Calculated properties

| formula | symmetry | system | theory | surface energy [J/m²] |
|---|---|---|---|---|
| Ta4Ba3O12 | P-6m2 | (10-10) surface | r2SCAN | 0.95 |
| MnNbOF5·4H2O | P21 | (100) surface | r2SCAN+rVV10 | 0.47 |